Computed values

Compound  Case  Functional  Remark  Shortest bond from adsorbate N to surface Si [Å]  Longest C-C bond length within the adsorbate [Å]  Longest C-N bond length within the adsorbate [Å]  C-O bond length within the adsorbate [Å]  O-Si bond length within the adsorbate [Å]  Longest Si-I bond length within the adsorbate [Å]
SiI3OCH(CH2N(CH3)2)(CH3) adsorbed on Ni/Si-terminated NiSi(111) precovered with 10.4 O per nm²  1.54 nm² cell  rev-vdW-DF2  the surface itself rearranges; the layer rearranges into a lower form than its reference; an adsorbed state may be short-lived; the layer has a lower arrangement that the search missed; may include a further rebuilding of the surface  1.97  1.53  1.51  1.45  1.63  2.48